Task: estimate the r2SCAN+rVV10 result for the band of the scissor of NH2 bonded to Si (mixed with the scissor of NH2 bonded to Hf and Si; 3 modes per cell) at the reacting site after the step N-H* + HfCl4 → N-HfCl3* + HCl on amorphous Si3N4 with 4.3 NH2/nm² and 4.3 NH/nm² (cell area 1.2 nm²) (remark: not checked against measurements; one small patch, and a learned potential made the glass; the product may have lower forms).
Answer: infrared intensity per cell for polarization perpendicular to the surface 45 km/mol